Computed values

Within r²SCAN, Pa2N3F [P42/mcm] is found to have a volume of 13.6 Å³ per atom.
Within r²SCAN, orthorhombic LaY₂Si₂Te [Pmmn, #59] is found to have a density of 5.34 g/cm³, a cohesive energy of 5.06 eV/atom and a states at Fermi level of 0.534 per eV per atom.
The (10-1) surface of monoclinic ordered BaSrTa₁.₅Nb₀.₅O₇ [Cm, #8] was studied in r²SCAN, where its surface energy equals 1.09 J/m².
Within r²SCAN, monoclinic BeSi₃₀N₄₀ [Pm, #6] is found to have a formation energy of -1.23 eV per atom.